Simulation summary

When substitutional Cu complexed with the vacancy in hcp Ti (in the energetically most favorable arrangement on its migration route) is calculated with GGA-PBEsol (remark: a rival form or path lies close; this method missed its lab check), the P_min, lowest principal value of the elastic dipole tensor Pij (P > 0 for expansion) is -11.6 eV, the median of the three elastic dipole tensor eigenvalues (positive when the crystal tends to expand) is -10.1 eV and the largest eigenvalue of the defect force-dipole tensor (positive when the defect expands the lattice) is -7.1 eV.

We ran optB88-vdW//rev-vdW-DF2 on the reaction NbCp2* + H* → Nb(Cp)* + CpH* on Si-terminated NbSi2(10-12) (remark: the same calculation in rev-vdW-DF2 missed its lab check; a lower path, on which other bonds change too, may exist; the barrier may be far too high, as the path may not begin at the reactant's lowest pose; only an estimate, as no saddle converged) and found that its activation barrier with respect to the separately adsorbed reactants is 1.45 eV.

When the intrinsic stacking fault (ISF) on (111) in CdSe (F-43m, cubic) is calculated with LDA on r2SCAN geometries, the fault energy per unit area is 6.1 mJ/m².

When NH2-covered Mo/Si-terminated tetragonal MoSi2(110) (A = 1.25 nm²) is calculated with rev-vdW-DF2 (remark: the surface itself rearranges; at best metastable in rev-vdW-DF2; lies above a mixture of thinner and denser layers in rev-vdW-DF2), the work function at a coverage of 13.6 per nm² is 2.90 eV and the average net Bader charge on each adsorbate at 13.6 nm^-2 is -0.67 e.

When parallel-stacked bilayer WSe2 along the AbA BcB → AbA CaC sliding path (biaxial strain ε = -2%, site order: bottom to top, uppercase = anion) is calculated with rev-vdW-DF2 (remark: not checked against measurements; sensitive to the choice of valence shells), the shear domain wall energy γDW from the Frenkel-Kontorova model is 0.981 eV/nm, the energy per unit length of a tensile strain soliton (FK model) is 1.529 eV/nm and the tensile soliton width (Frenkel-Kontorova model) is 6.95 nm.

We ran r2SCAN+rVV10 on the band of the symmetric C-H stretch of CH3 bonded to C (mixed with the antisymmetric C-H stretch of CH3 bonded to N; one mode per cell) at the reacting site after the step O-H* + O-Hf(NEtMe)3* → (O)2Hf(NEtMe)2* + HNEtMe (earlier: Hf(NEtMe)4 binds at O-H and loses NEtMe as HNEtMe) on amorphous SiO2 surface carrying 4.1 × 10¹⁴ OH/cm² (simulation cell of 1.5 nm²) (remark: such values missed their lab check in r2SCAN+rVV10; one small patch, and a learned potential made the glass; the product may have lower forms) and found that its wave number (harmonic) is 3019 cm-1, its Morse-corrected vibrational frequency is 2889 cm-1 and its harmonic frequency of the deuterated isotopologue (D replacing H) is 2168 cm-1.

We ran HSE06 ΔSCF on r2SCAN+rVV10 geometries on a surface Al atom (bonded to 5 O; 2.2 Å below the surface's top heavy atom) of bare a-Al2O3 surface (remark: one small patch, and a learned potential made the glass) and found that its XPS chemical shift of Al 2p3/2 from the substrate component is 0.38 eV.

We ran r2SCAN+rVV10 on WCl6 adsorbed on bare anatase TiO2(101) (coverage 0.86 per nm², intact) (remark: at best metastable, as a reacted form is lower in r2SCAN+rVV10) and found that its total Bader charge summed over the adsorbate atoms, net of nuclear charge is 0.01 e and its ΔE_vac on adsorption is -0.47 eV.

We ran transition-state theory on ωB97M-V//r2SCAN+rVV10 on MoOF4 adsorbed on NH2/NH3-terminated AlN(0001), with NH2 on 3/4 and NH3 on 1/4 of the topmost Al atoms (supercell area of 1.00 nm²) (remark: not checked against measurements; includes a surface proton's move; the polar slab has an unscreened field) and found that its Arrhenius activation energy of molecular desorption at 250 °C is 0.87 eV, its common logarithm of k_des in s⁻¹ for the molecularly adsorbed species leaving intact at 150 °C is 8.2, its common logarithm of k_des in s⁻¹ for the molecularly adsorbed species leaving intact at 250 °C is 10.2, its common logarithm of k_des in s⁻¹ for the molecularly adsorbed species leaving intact at 350 °C is 11.5 and its common logarithm of k_des in s⁻¹ for the molecularly adsorbed species leaving intact at 450 °C is 12.4.

We ran r2SCAN+SOC on CaRh2Si2 (I4/mmm, tetragonal) (r2SCAN-relaxed structure) and found that its G/A (ballistic) across (001) is 0.526 ×10¹⁵ S/m², its G/A (ballistic) across (100) is 0.422 ×10¹⁵ S/m², its G/A (ballistic) across (110) is 0.415 ×10¹⁵ S/m², its G/A (ballistic) across (101) is 0.438 ×10¹⁵ S/m² and its G/A (ballistic) across (111) is 0.423 ×10¹⁵ S/m².

We ran r2SCAN+rVV10 on a free-standing (110) film of 7 cation layers cut from zinc blende (F-43m) GaN (clean slab, indexed to a 4.5 × 4.5 × 4.5 Å bulk cell) (remark: this method missed its lab check) and found that its percentage change from bulk in the separation of cation layers 1 and 2 (labelled from the surface inwards, mean of upper and lower faces) is -15.7 %, its percentage change from bulk in the separation of cation layers 2 and 3 (labelled from the surface inwards, mean of upper and lower faces) is 3.7 % and its percentage change from bulk in the separation of cation layers 3 and 4 (labelled from the surface inwards, mean of upper and lower faces) is -0.9 %.

We ran r2SCAN+rVV10 on an isolated HfO2(011) slab of 5 cation layers cleaved from the bulk polar orthorhombic Pmn21 phase (indexed on a 3.4 × 5.1 × 3.8 Å cell, in-plane lattice relaxed, with areas as cut, bare, faces named by its polarization as cut) (remark: not checked against measurements; the film left that phase as it relaxed, and what it became depends on the search) and found that its average bond length of 2-fold coordinated O at the negative polar surface is 1.97 Å, its mean atoms-in-molecules (AIM) charge per O atom bonded to 2 cations at the negative (P−) polar face is -1.21 e, its average bond length of 3-fold coordinated O at the negative polar surface is 2.12 Å, its mean atoms-in-molecules (AIM) charge per O atom bonded to 3 cations at the negative (P−) polar face is -1.32 e, its average bond length of 4-fold coordinated O at the negative polar surface is 2.17 Å and its mean atoms-in-molecules (AIM) charge per O atom bonded to 4 cations at the negative (P−) polar face is -1.35 e.

We ran ωB97M-V//ωB97X-D3(BJ) on gaseous CuS (name: copper monosulfide) and found that its spin multiplicity of the lowest electronic state is 2.

We ran DFT-LDA on wurtzite Al0.75Sc0.25N alloyed with Ga at 33.3% of the cation sites (cell and ions relaxed to zero stress, one Al20Ga16Sc12N48 SQS cell, single ferroelectric domain) (remark: not checked against measurements) and found that its elastic constant C11 is 316 GPa, its elastic constant C12 is 150 GPa, its elastic constant C13 is 130 GPa, its elastic constant C33 is 256 GPa and its elastic constant C44 is 90 GPa.

When the perovskite modification of SrZrO3 ((001)-oriented film under +3% biaxial strain, Pnma phase) is calculated with r2SCAN+rVV10 (remark: not checked against measurements), the strain energy with respect to the stress-free structure is 117.7 meV per formula unit and the average in-plane stress (tensile positive) is 9.0 GPa.

When the aqueous cleavage of the Ge-Ge bond of GeH2F-GeH3 (a cluster model of germanium) by F⁻ (3 further explicit waters, etchant at 1 mol/L, direct path with no adduct) is calculated with LC-ωPBE-D3(BJ)/SMD//B3LYP-D4 (remark: this method missed its lab check), the ΔG of the reactant complex vs. separated reactants (25 °C) is 41.6 kJ mol⁻¹, the Gibbs energy of the first transition state relative to the separated reactants (Ge-F forms, Ge-O forms and Ge-Ge breaks, 25 °C) is 145.5 kJ/mol, the Gibbs free energy change from the separated reactants to the bond-cleaved intermediate bearing a new group on the central atom at 25 °C is 139.7 kJ mol⁻¹, the relative Gibbs energy of TS2 (hydrogen transfer, 25 °C, separated reactants as zero) is 143.6 kJ mol⁻¹ and the G_rel of the product complex (25 °C, reference: infinitely separated reactants) is 19.2 kJ mol⁻¹.

We ran HSE06 (partly with r2SCAN force constants) + T-matrix and Boltzmann transport on Cr on Ge's site in diamond-cubic Ge (Fd-3m) (charge -1, 3 unpaired electrons, no free-carrier scattering, 1e20 defects/cm³) (remark: the same calculation in r2SCAN missed its lab check on dopants that give free carriers; leaves out scattering by the defect's spin or reorientation; from a small supercell, whose images affect the defect strongly) and found that its average phonon-defect scattering rate at 0.5 THz due to the mass difference only is 0.00084 ns⁻¹, its average phonon-defect scattering rate at 1 THz due to the mass difference only is 0.015 ns⁻¹, its average phonon-defect scattering rate at 1.5 THz due to the mass difference only is 0.093 ns⁻¹, its average phonon-defect scattering rate at 2 THz due to the mass difference only is 0.68 ns⁻¹, its average phonon-defect scattering rate at 3 THz due to the mass difference only is 3.3 ns⁻¹ and its average phonon-defect scattering rate at 4 THz due to the mass difference only is 2.7 ns⁻¹.

We ran harmonic transition-state theory on rev-vdW-DF2 on the reaction CHCHCHC* → CCHCHC* + H* on Al-terminated γ-TiAl(110) (remark: this method missed its lab check on barriers) and found that its log10 kf(200 °C) in s⁻¹ is 8.1, its log10 kf(300 °C) in s⁻¹ is 9.0, its log10 kf(400 °C) in s⁻¹ is 9.7 and its log10 of the site-normalized backward rate constant in s⁻¹ at unit coverages, 300 °C is 5.1.

We ran HSE on Pt incorporated on the Ga sublattice in CuAu-type InGaAs2 (total magnetic moment 0 μB for q = +1 and 1 μB for q = 0) (remark: the spin is unsure; such barriers missed their lab check, and real ones can be far lower) and found that its electron capture barrier from Marcus theory (initial charge state +1) is 0.49 eV, its classical barrier for hole capture at charge state 0 (configuration-coordinate diagram) is 0.03 eV and its non-radiative hole-capture barrier by Marcus theory, starting from charge state 0 is 0.02 eV.

When the reaction MoCp(CO)2* → MoCp(CO)* + CO* on Mo(110) is calculated with rev-vdW-DF2, the length of the breaking Mo-C bond in the transition state is 2.69 Å, the imaginary frequency of the transition state (magnitude, rigid slab) is 114 cm-1, the q_Bader(ads) at the TS is -1.91 e and the zero-point energy correction to the forward activation energy is -0.02 eV.

When the reaction AsH2* + H* → AsH* + H2(g) (elimination from an adsorbed fragment; the group's H leaves with the other site's H) at the two atoms of one dimer (Ge-AsH2 and Ge-H) on otherwise H-covered Si(001)-2×1 (2.36 nm² cell) is calculated with r2SCAN+rVV10, the ZPE correction to the barrier is -0.10 eV.

We ran HSE on Be incorporated on the B sublattice in Al7BN8 (Cm, monoclinic) (atomically ordered alloy) (remark: not checked against measurements) and found that its emission FWHM at 300 K for electron capture in charge state 0 is 0.71 eV.

When gadolinium-doped Al0.83Sc0.17N, hexagonal BN-like polymorph with planarity enforced, 8.33% cation-site doping (cell and ions relaxed to zero stress, single Al36Sc8Gd4N48 SQS cell) is calculated with r²SCAN (remark: not checked against measurements), the cell length a is 3.425 Å and the unit-cell dimension along the c axis is 4.347 Å.

We ran r²SCAN on YCBr (C2/m, monoclinic) (r²SCAN geometry, b < a < c setting) (remark: without dispersion, so weakly bound layers or chains may lie too far apart) and found that its average Fermi velocity is 7.29 ×10⁵ m/s.